First-principles data

Q: What does PBE+D3(BJ) give for Pt1 S2 Se1 Sn1 Te1 in No. 6?
A: The mean layer spacing is 5.379 Å.

Task: estimate the DFT (LDA) result for a Ge1 Si2(11-20) slab in No. 156 (5.9 Å film, hydrogen-capped).
Answer: ionization potential 4.92 eV